Computed values

| Compound | Symmetry | Case | Functional | Remark | Maximum zone-center phonon frequency (no LO-TO splitting) [cm⁻¹] |
|---|---|---|---|---|---|
| orthorhombic Li4Cl3Br | Cmmm | -3% [100] uniaxial strain, lateral dimensions fixed | vdW-DF2 | without LO-TO splitting | 414 |